DFT results

Compound; Symmetry; Case; Method; Remark; ¹⁷⁷Hf isotropic hyperfine parameter a_iso [MHz]; Axial part (A∥ − A_iso)/2 of the ¹⁷⁷Hf hyperfine tensor [MHz]
HfO2; Pca21; Ta on Hf's site, charge 0, spin 1/2, about C1 symmetry, nucleus: Hf with 7 O at 2.04 to 2.26 Å, 3.38 Å from the atom with the most spin; r2SCAN on HSE06 geometries; "hardly checked against measurements for such a metal; the electron may be partly the host's own; the isotropic part lacks core polarization"; 10.6; -0.35